DFT results

TiN (100), bare, reaction [C2H2N3]* + Mo(CO)6 → [C2H2N3]Mo(CO)5* + CO at a full inhibitor layer of 1,2,4-triazole (bound by triazole → C2H2N3* + ½ H2; 5.6 per nm²), less one molecule per cell,, surface cell area 1.78 nm²
functional: r²SCAN+rVV10
remark: not checked against measurements
ΔE_r for forming the adsorbed products from the non-interacting reactants: -0.10 eV
overall energy change of reaction from isolated reactants to isolated products: 0.08 eV

clean tungsten (110) surface, reaction HfI4 → HfI3* + I* at a full inhibitor layer of butanethiol (bound by BuSH → C4H9S* + ½ H2; 6.1 per nm²), less one molecule per cell,, surface cell area 1.48 nm²
functional: optB88-vdW//r²SCAN+rVV10
remark: not checked against measurements; the inhibitors move aside, over an unknown barrier; the reference layer relaxed to a lower form
ΔE_r for forming the adsorbed products from the non-interacting reactants: 0.65 eV

β-Si3N4(0001) with 6.0 OH and 6.0 NH per nm², carrying the product of O-H* + Ru(PhEt)(Et-chd) → O-Ru(PhEt)(Et-chd·H)*, reaction Ru(PhEt)(Et-chd·H)* + H2 → RuH(PhEt)(Et-chd·H)* + H* (with that H on an atom that held the fragment), 1.50 nm² cell
functional: rev-vdW-DF2//r²SCAN+rVV10
remark: not checked against measurements; a product has no bond to the surface, and might desorb; other bonds change too; the slab has a lower form
ΔE_r for forming the adsorbed products from the non-interacting reactants: -0.76 eV

α-cristobalite SiO2(101) with 4.9 Si-H per nm², reaction Si-H* + Hf(MeCp)2Me(OMe) → Si-Hf(MeCp)2(OMe)* + CH4 (Hf(MeCp)2Me(OMe) = methoxo(methyl)bis(methylcyclopentadienyl)hafnium), 1.63 nm² cell
functional: r²SCAN+rVV10
remark: this method missed its lab check on barriers
barrier height measured from the adsorbed state: 1.74 eV
transition-state energy referenced to the reactants at infinite separation: 1.14 eV

bare TaN(100), cubic phase, distorted, reaction Ru(acac)3 → Ru(acac)2* + acac* (Ru(acac)3 = tris(acetylacetonato)ruthenium), 10 Pa gas pressure, 1.54 nm² cell
functional: transition-state theory on r²SCAN+rVV10
remark: this method missed its lab check on sticking probabilities; a structure isn't fully relaxed; from a constrained structure, not a true saddle; the ideal slab's distortion is peculiar to this cell; with estimated vibrations
log10 of the reaction probability at 250 °C: 0.0

monoclinic HfO2(-111) hydroxylated to 2.3 OH/nm² at terminal sites and 2.3 OH/nm² at bridging sites, reaction Ru(tmm)(CO)3 → RuC7H6O3* (in which the surface's O-H bond parts; Ru(tmm)(CO)3 = tricarbonyl(trimethylenemethane)ruthenium), 10 Pa gas pressure, 1.31 nm² cell
functional: transition-state theory on optB88-vdW//r²SCAN+rVV10
remark: r2SCAN+rVV10 missed its lab check on sticking probabilities
activation energy for reaction out of the adsorbed state from the Arrhenius equation at 250 °C: 0.65 eV
log10 of the first-order rate constant for reaction of the adsorbed species, in s⁻¹, at 250 °C: 5.4
base-10 logarithm of the reverse rate coefficient in s⁻¹ at 250 °C: 7.8
log10 of the site-normalized forward reaction rate in s⁻¹ at 250 °C, treating the reaction as irreversible: -0.6

clean ruthenium (0001) surface, reaction C6H15O3Si* → C6H14O3Si + H* at a full inhibitor layer of trimethoxy(propyl)silane (bound by Si(nPr)(OMe)3 → SiC6H15O3* + ½ H2; 1.9 per nm²), surface cell area 1.57 nm²
functional: RPBE//r²SCAN+rVV10
remark: r2SCAN+rVV10 missed its lab check on layers' densities and losses
activation barrier: 0.77 eV
reaction energy before product desorption: 0.10 eV
reaction energy to the separated products: -1.01 eV
E_des of the gaseous product: -1.11 eV

bare Cu(111), reaction Ru(EtCp)2 → C14H17Ru* + H* (by C-H scission; Ru(EtCp)2 = bis(ethylcyclopentadienyl)ruthenium) at a full inhibitor layer of thiophene (bound by thiophene → C4H3S* + ½ H2; 4.7 per nm²), 1.48 nm² cell
functional: optB88-vdW//r²SCAN+rVV10
remark: not checked against measurements; the inhibitors move aside, over an unknown barrier
ΔE_r for forming the adsorbed products from the non-interacting reactants: 1.25 eV